Calculated properties

HSEsol gives HfZr₂Se₃Te₃ in P3m1 (pressurized to 1.5 GPa) a near-Fermi-level density of states (DOS, window half-width ≈ 0.2 eV) of 0.143 states/eV per atom.